First-principles data

Compound; Symmetry; Functional; Calculated E_gap [eV]
Li5Ru2Al4; R-3m; r²SCAN; 0.00